First-principles data

Sr2CuAgZn (Cm) by DFT (PBEsol) => V/N 24.5 Å³/atom
Zn$_2$CdSTe$_2$ (C222), V$_{\mathrm{Zn}}^{0}$, 24-atom supercell, elemental reference states by r²SCAN+D4 => energy of formation 2.04 eV
9R-barium metagermanate by DFT (PBEsol) => E$_f$ -2.34 eV per atom
LaVO3 (Pnma) by CAM-B3LYP (remark: not the ground state; doubtful) => calculated widest band gap in the vicinity of the Fermi level 5.982 eV, calculated HOMO-LUMO gap 5.982 eV; vs experiment: optical gap = 1.0 eV (perovskite, approximate value)